compound & symmetry & system & method & remark & residual electrical resistivity [micro-ohm cm] & ρ$_{res}$/c (c = defect concentration) [μΩ cm per % of sites] \\
\hline
orthorhombic TiSi$_{2}$ & Fddd & randomly distributed Al_Si substitutional defects, 2.9 defects per 100 lattice sites, i.e. 4% of the Si sublattice, static lattice, directionally averaged & LDA + Kubo-Greenwood on PBEsol geometries & the extrapolation to zero broadening is over 20% unsure; may be somewhat high, as the method gives the perfect crystal a resistivity too & 8.9 & 3.1 \\
tetragonal Al$_{2}$Cu & I4/mcm & randomly distributed Ge_Al substitutional defects, 6.2 defects per 100 lattice sites, i.e. 9% of the Al sublattice, static lattice, directionally averaged & LDA + Kubo-Greenwood on PBEsol geometries & - & 7.6 & 1.2 \\
cubic Cu & Fm$\bar{3}$m & randomly distributed S_Cu substitutional defects, mean over directions with stationary atoms, 5.8 defects for every 100 sites of the host lattice & LDA + Kubo-Greenwood on PBEsol geometries & - & 50.6 & 8.8 \\
cubic Rh & Fm$\bar{3}$m & randomly distributed Mo_Rh substitutional defects, mean over directions with stationary atoms, 5.8 defects for every 100 sites of the host lattice & r2SCAN + Kubo-Greenwood on PBEsol geometries & - & 12.2 & 2.1 \\